DFT results

1. reaction RuO(tmm)* → RuO* + tmm* on Ru(10-15), tmm: trimethylenemethane: r2SCAN+rVV10//rev-vdW-DF2 (remark: this method puts whole depositions too far uphill) energy change of the surface reaction, each species adsorbed on its own -0.03 eV